(100)-oriented Pd4Cu5 surface (I4/mmm), 8.0 Å film by r2SCAN -> mean nearest-neighbor separation 2.553 Å, slab thickness between the outermost nuclei 6.743 Å, separation of the closest pair of atoms 2.449 Å
(100)-oriented Ag2Te2Se surface (C2/m), 3.5 Å film by PBEsol -> mean nearest-neighbor separation 2.546 Å, slab thickness between the outermost nuclei 2.374 Å, separation of the closest pair of atoms 2.500 Å
Rb2PdF6 (Fm-3m), (111) surface, 4.9 Å film by HSE06 -> mean nearest-neighbor separation 2.139 Å, slab thickness between the outermost nuclei 2.260 Å, separation of the closest pair of atoms 1.905 Å
(010)-oriented LuYO4 surface (Cm), 9.1 Å film by HSE06 -> mean nearest-neighbor separation 1.927 Å, slab thickness between the outermost nuclei 7.378 Å, separation of the closest pair of atoms 1.438 Å
TlCrVI6 (P312), (11-20) surface, 7.1 Å film by PBEsol -> mean nearest-neighbor separation 2.719 Å, slab thickness between the outermost nuclei 6.005 Å, separation of the closest pair of atoms 2.622 Å
Hf4Fe (I4/m), (100) surface, 11.5 Å film by r2SCAN -> mean nearest-neighbor separation 2.671 Å, slab thickness between the outermost nuclei 10.47 Å, separation of the closest pair of atoms 2.551 Å
(100)-oriented ReGa3 surface (P4_2/mnm), 9.7 Å film by PBEsol -> mean nearest-neighbor separation 2.494 Å, slab thickness between the outermost nuclei 8.644 Å, separation of the closest pair of atoms 2.337 Å
(10-10)-oriented AuPd2InSn2 surface (P-3m1), 4.0 Å film by r2SCAN -> mean nearest-neighbor separation 2.698 Å, slab thickness between the outermost nuclei 3.578 Å, separation of the closest pair of atoms 2.652 Å
(110)-oriented WCo3Al2 surface (P4/mmm), 5.8 Å film by r2SCAN -> mean nearest-neighbor separation 2.438 Å, slab thickness between the outermost nuclei 4.175 Å, separation of the closest pair of atoms 2.399 Å
(10-10)-oriented YPdZn surface (P-62m), 12.5 Å film by r2SCAN -> mean nearest-neighbor separation 2.730 Å, slab thickness between the outermost nuclei 10.94 Å, separation of the closest pair of atoms 2.638 Å
Co4PtNi (Pmm2), (110) surface, 4.1 Å film by PBEsol -> mean nearest-neighbor separation 2.386 Å, slab thickness between the outermost nuclei 2.192 Å, separation of the closest pair of atoms 2.341 Å
(100)-oriented CaTi2WO8 surface (C2/m), 10.5 Å film by HSE06 -> mean nearest-neighbor separation 1.841 Å, slab thickness between the outermost nuclei 9.398 Å, separation of the closest pair of atoms 1.690 Å
MgSnP (P4/nmm), (100) surface, 8.8 Å film by r2SCAN -> mean nearest-neighbor separation 2.498 Å, slab thickness between the outermost nuclei 6.801 Å, separation of the closest pair of atoms 2.441 Å
(101)-oriented IrNiCu4 surface (P4/mmm), 10.1 Å film by r2SCAN -> mean nearest-neighbor separation 2.471 Å, slab thickness between the outermost nuclei 8.943 Å, separation of the closest pair of atoms 2.412 Å
(110)-oriented Sc2IrAl surface (P4/mmm), 9.3 Å film by r2SCAN -> mean nearest-neighbor separation 2.769 Å, slab thickness between the outermost nuclei 7.170 Å, separation of the closest pair of atoms 2.644 Å
(100)-oriented V7Ge surface (I4/mmm), 10.5 Å film by r2SCAN -> mean nearest-neighbor separation 2.481 Å, slab thickness between the outermost nuclei 8.817 Å, separation of the closest pair of atoms 2.404 Å